Within RPA@r2SCAN, 1T-titanium disulfide is found to have a ΔEf of -1.50 eV per atom. Measurements on TiS2 (P-3m1) find a formation enthalpy of -407.1 kJ/mol (hexagonal, 298 K).
BiC2HgZr4 [P-6m2] was studied in HSE06 (remark: doubtful: it includes the strain energy of another functional's geometry), where its ΔEf equals -0.77 eV per atom.
Within r2SCAN-L, ordered Hf1.5Zr0.5CS [P-6m2] (P-6m2 site ordering, fraction of unlike pairs = 15%) (remark: doubtful: it includes the strain energy of another functional's geometry) is found to have a ΔEf of -1.48 eV per atom.
Within LDA, CdGe4Se5 [I4/mmm] is found to have a ΔEf of -0.32 eV per atom.